| Crystal | Space group | Method | Mean electron mass [m_e] |
|---|---|---|---|
| RbKPtS2 | Imm2, No. 44 | r2SCAN+rVV10 | 0.78 |
| C10H8MnO6 | C2/c, No. 15 | r2SCAN+rVV10 | 7.30 |
| RbBaTaO4 | P2_1/m, No. 11 | r2SCAN+rVV10 | 0.71 |
| RbSrVSe4 | P21/m | r2SCAN+rVV10 | 1.80 |